Calculated properties

- V_Si near the SiO2/Si(001) interface, model 3, 4.8 Å into Si from interface 2, 4-fold Si-coordinated site: DFT-HSE06 (remark: one site in one model) net spin magnetic moment in charge state 0 0.00 μB, R_min(Si-Si) across the vacancy (charge 0) 2.68 Å
- gas-phase electron-impact ion-pair formation GeH3 + e⁻ → GeH2⁺ (weakly bound complex) + H⁻ + e⁻: CCSD(T)//ωB97X-D3(BJ) (remark: not checked against measurements) thermochemical threshold at 0 K 10.61 eV
- trigonal SiO2 [P3_121, No. 152], α-quartz structure, uniaxial strain perpendicular to the (10-10) plane, in-plane lattice parameters fixed: DFT-r2SCAN energy relative to the unstrained structure at 15% tensile strain 103.3 meV atom⁻¹, energy relative to the unstrained structure at 18% tensile strain 160.8 meV atom⁻¹, energy relative to the unstrained structure at 21% tensile strain 232.4 meV atom⁻¹, energy relative to the unstrained structure at 21.8% tensile strain 252.3 meV atom⁻¹, energy relative to the unstrained structure at 22.5% tensile strain 273.0 meV atom⁻¹, energy relative to the unstrained structure at 24% tensile strain 317.0 meV atom⁻¹
- ZrO2:Y,Nb (12.5 and 12.5 cat%, respectively) in the monoclinic P21/c phase, zero stress, one Zr24Y4Nb4O64 special quasirandom structure (SQS): DFT-HSE06 (remark: not checked against measurements) minimum pseudocubic lattice parameter 5.162 Å, second-longest pseudocubic lattice parameter 5.205 Å, longest pseudocubic lattice parameter 5.346 Å